1. amorphous InGaZnO4, H atom (neighbours Zn at 1.72 Å (which has 3 O), Zn at 1.72 Å (4 O); nearest O at 2.55 and 2.61 Å) at an O vacancy holding two H (charge 0; as two H on metals; the missing O was bonded to 1 Ga and 3 Zn; nearest metals Zn at 1.7 Å, Zn at 1.9 Å, Zn at 2.5 Å, Ga at 3.1 Å and In at 3.4 Å): LAK on r2SCAN geometries (remark: such values missed their lab check, which had only other elements; a learned potential made the glass; the sign means little, as η is near 1) C_Q(²H) -0.033 MHz, quadrupolar asymmetry 0.99